DFT results

Task: estimate the AM05 result for the (010) surface of BaAu4As2 (space group C2/m) (13.2 Å film) (remark: doubtful: it includes the strain energy of another functional's geometry).
Answer: surface energy 0.8 J/m2

Task: estimate the r2SCAN+SOC result for the (010) face of ordered Hf<sub>0.5</sub>Zr<sub>1.5</sub>N (space group Amm2, no. 38) (7.6 Å thick film) (remark: doubtful: it includes the strain energy of another functional's geometry).
Answer: surface energy 2.2 J/m2

Task: estimate the MS0 result for the (101) face of WNi<sub>3</sub>Zn<sub>2</sub> (space group P4/mmm, no. 123) (5.1 Å thick film) (remark: doubtful: it includes the strain energy of another functional's geometry).
Answer: surface energy 2.4 J/m2

Task: estimate the r²SCAN result for the (11-20) face of ScZrP<sub>2</sub> (space group R-3m, no. 166) (3.7 Å thick film).
Answer: surface energy 1.5 J/m2

Task: estimate the SevenNet-0 (machine-learned potential) result for the (010) face of Fe<sub>2</sub>C (space group Pbcm, no. 57) (9.7 Å thick film).
Answer: surface energy 2.9 J/m2

Q: What does r²SCAN give for the (11-20) face of hexagonal NiBaO3 (space group P63mc, No. 186) (thickness t = 11.2 Å) (remark: doubtful)?
A: The surface energy is 1.0 J/m2.

Task: estimate the rev-vdW-DF2 result for the (010) face of RuBiAs (space group P2<sub>1</sub>/c, no. 14) (9.7 Å thick film) (remark: doubtful: it includes the strain energy of another functional's geometry).
Answer: surface energy 1.1 J/m2

Task: estimate the r²SCAN result for the (001) face of ullmannite-type IrBiTe (6.5 Å thick film).
Answer: surface energy 0.8 J/m2

Q: What does PET-OMat-S (machine-learned potential) give for a (110)-oriented surface of cubic IrAgCs2Cl6 (space group Fm-3m, cubic) (thickness t = 14.2 Å)?
A: The surface energy is 0.2 J/m2.

Q: What does LDA give for the (110) face of PdNiSb (space group F-43m, no. 216) (6.2 Å thick film) (remark: doubtful: it includes the strain energy of another functional's geometry)?
A: The surface energy is 1.4 J/m2.

Task: estimate the PET-OMat-S (machine-learned potential) result for the (101) face of ordered Ta<sub>2</sub>Ge<sub>0.5</sub>Si<sub>0.5</sub> (space group P4/mcc, no. 124) (7.9 Å thick film).
Answer: surface energy 2.3 J/m2

Task: estimate the r2SCAN+SOC result for the (101) face of Ta<sub>3</sub>WRu<sub>2</sub> (space group P4/mmm, no. 123) (12.0 Å thick film) (remark: doubtful: it includes the strain energy of another functional's geometry).
Answer: surface energy 3.3 J/m2

Q: What does r2SCAN+rVV10 give for the (11-20) face of NiBiTe (space group P3m1, no. 156) (4.0 Å thick film) (remark: doubtful: it includes the strain energy of another functional's geometry)?
A: The surface energy is 0.6 J/m2.

Q: What does GGA-PBEsol give for the (101) face of Ta<sub>4</sub>FeZn (space group P4/mcc, no. 124) (5.8 Å thick film)?
A: The surface energy is 2.8 J/m2.

Task: estimate the PET-OMAD-S (machine-learned potential) result for the (110) surface of TiNbRu2 (space group P4/mmm) (10.8 Å film).
Answer: surface energy 2.4 J/m2

Task: estimate the AM05 result for the (11-20) face of Pt<sub>3</sub>Cu (space group R-3m, no. 166) (8.2 Å thick film) (remark: doubtful: it includes the strain energy of another functional's geometry).
Answer: surface energy 2.5 J/m2